Q: What does DFT (PBEsol) give for TaW₃ (space group No. 65)?
A: The N(E) within ~0.2 eV of E_F is 0.373 states/eV per atom, the mean Fermi speed is 7.493 10⁵ m/s, the G_Hill is 132.9 GPa, the polycrystalline Young's modulus (Hill) is 347.2 GPa, the Poisson's ratio ν_H in the Hill approximation is 0.306 and the v_L (polycrystal) is 5.011 km s⁻¹.

Q: What does WC give for Mo (molybdenum) (space group No. 229)?
A: The N(E) within ~0.2 eV of E_F is 0.640 states/eV per atom and the mean Fermi speed is 7.741 10⁵ m/s.

Task: estimate the DFT (PBE) result for the (100) surface of FeB-type HfSi (space group Pnma) (17.2 Å film).
Answer: N(E) within ~0.2 eV of E_F 0.464 states/eV per atom

Task: estimate the DFT (PBEsol) result for the (010) face of ZrP₂ (zirconium diphosphide) (space group No. 62) (t_film = 3.5 Å) (remark: doubtful).
Answer: N(E) within ~0.2 eV of E_F 0.298 states/eV per atom

Task: estimate the DFT (PBEsol) result for the (001) face of IrPt₄ (space group No. 87) (t_film = 3.9 Å).
Answer: N(E) within ~0.2 eV of E_F 1.552 states/eV per atom

Q: What does optB88-vdW give for the (110) face of RhNiAl₂ (space group No. 123) (t_film = 4.1 Å)?
A: The N(E) within ~0.2 eV of E_F is 0.558 states/eV per atom.

Q: What does DFT (PBEsol) give for 1T-CrTe2 (space group P-3m1)?
A: The N(E) within ~0.2 eV of E_F is 0.504 states/eV per atom, the mean Fermi speed is 5.231 10⁵ m/s, the spin polarization ratio near the Fermi energy is 48.58 % and the maximum site-projected spin moment is 2.664 μ_B.

Q: What does vdW-DF-C09 give for the (100) face of Ag₂NiSn (space group No. 31) (t_film = 4.6 Å) (remark: doubtful)?
A: The N(E) within ~0.2 eV of E_F is 0.629 states/eV per atom.

Task: estimate the DFT (PBEsol) result for alpha-AuTi₃.
Answer: N(E) within ~0.2 eV of E_F 1.575 states/eV per atom

Task: estimate the DFT (PBE) result for a (001)-cut slab of NiSi (nickel monosilicide) (ca. 8 Å thick, outermost silicon exchanged for aluminum).
Answer: N(E) within ~0.2 eV of E_F 0.375 states/eV per atom

Q: What does r2SCAN meta-GGA give for NbSiAs (space group No. 129)?
A: The N(E) within ~0.2 eV of E_F is 0.190 states/eV per atom.

Task: estimate the PBE+D3(BJ) result for an ultrathin sheet of TiSnSe₄ (space group No. 10) (thickness of 4 layers).
Answer: N(E) within ~0.2 eV of E_F 0.273 states/eV per atom

Task: estimate the DFT (PBE) result for face-centered tetragonal indium.
Answer: N(E) within ~0.2 eV of E_F 0.463 states/eV per atom and mean Fermi speed 14.38 10⁵ m/s

Q: What does DFT (PBEsol) give for the (100) face of Ni₂GaAs (space group No. 31) (t_film = 5.1 Å)?
A: The N(E) within ~0.2 eV of E_F is 0.659 states/eV per atom.

Task: estimate the PW91 result for a (110)-cut slab of ScAg (≈12-Å-thick layer).
Answer: N(E) within ~0.2 eV of E_F 1.010 states/eV per atom

Task: estimate the DFT (PBE) result for the (110) face of ordered Si₀.₅Sn₀.₂₅Ge₀.₂₅ (space group No. 123) (t_film = 10.9 Å).
Answer: N(E) within ~0.2 eV of E_F 0.421 states/eV per atom

Q: What does DFT-LDA give for the (110) face of MnFeCo₂ (space group No. 99) (t_film = 5.1 Å)?
A: The N(E) within ~0.2 eV of E_F is 1.604 states/eV per atom, the spin polarization ratio near the Fermi energy is -24.03 % and the maximum site-projected spin moment is 3.608 μ_B.

Q: What does DFT (PBE) give for the (001) surface of Ag2Cd (space group Immm) (18.0 Å film)?
A: The N(E) within ~0.2 eV of E_F is 0.310 states/eV per atom.

Task: estimate the r2SCAN meta-GGA result for the (100) face of Ru₃Pt (space group No. 44) (t_film = 6.8 Å).
Answer: N(E) within ~0.2 eV of E_F 1.203 states/eV per atom

Task: estimate the r2SCAN meta-GGA result for Mo₃CrN₄ (space group No. 164) (remark: doubtful).
Answer: N(E) within ~0.2 eV of E_F 0.448 states/eV per atom

Task: estimate the DFT (PBE) result for a (100)-cut slab of WP (tungsten phosphide) (≈9-Å-thick layer).
Answer: N(E) within ~0.2 eV of E_F 0.563 states/eV per atom

Task: estimate the DFT (PBE) result for the (100) face of SnSb (tin antimonide) (space group No. 123) (t_film = 15.5 Å).
Answer: N(E) within ~0.2 eV of E_F 0.534 states/eV per atom

Q: What does DFT (PBEsol) give for the (001) face of rock-salt yttrium antimonide (t_film = 9.2 Å)?
A: The N(E) within ~0.2 eV of E_F is 0.133 states/eV per atom.

Task: estimate the r2SCAN meta-GGA result for the (0001) face of C40 tantalum digermanide (t_film = 4.5 Å).
Answer: N(E) within ~0.2 eV of E_F 0.515 states/eV per atom